Computed values

AlP (F-43m) with 6.25% of the Al atoms replaced by Mg (1.5×10²¹ cm⁻³) (periodic dopants in charge state q = 0, undoped lattice parameters from r2SCAN, w/o SOC) was studied in r2SCAN (remark: not checked against measurements), where its Fermi level below the valence band edge equals 0.162 eV and its Fermi level below the conduction band edge equals 2.067 eV.

Ca on Al's site next to Hf on Al's site in wurtzite AlN (space group P63mc) (charge -1, spin 1/2, about C1 symmetry, nucleus: Al with 4 N at 1.80 to 1.91 Å, 5.44 Å from the atom with the most spin) was studied in HSE06 (remark: the isotropic part lacks core polarization), where its principal ²⁷Al hyperfine value (smallest in size) equals 28.2 MHz, its principal ²⁷Al hyperfine value (middle in size) equals 28.3 MHz and its principal ²⁷Al hyperfine value (largest in size) equals 31.9 MHz.

Within ωB97X-D3(BJ), the reactant complex of the gas-phase ligand exchange MoH3Cl + AlH3 → MoH4 + AlH2Cl (triplet) is found to have an entropy at 298 K and 1 bar relative to the separated reactants of -129.4 J/(mol K), a Mo-Al distance (additional bond between the two reactants) of 2.65 Å, a Mo-Al Mayer bond order (additional bond between the two reactants) of 0.55, a H-Al distance (additional bond between the two reactants) of 1.79 Å, a H-Al Mayer bond order (additional bond between the two reactants) of 0.37 and a total Hirshfeld charge on the first reactant's atoms of 0.04 e.

The Sc<sub>Hf</sub>-Y<sub>Hf</sub> complex in ordered Hf<sub>0.5</sub>Zr<sub>0.5</sub>O<sub>2</sub> (space group Pc) (polar orthorhombic phase, Hf and Zr in alternate (001) planes, charge -1, spin 1/2, about C1 symmetry, nucleus: Y with 7 O at 2.16 to 2.43 Å, part of the defect, 2.43 Å from the atom with the most spin) was studied in r2SCAN on HSE06 geometries (remark: this charge is never the stable one), where its net spin on the atom (in its Voronoi cell) equals 0.004 electrons.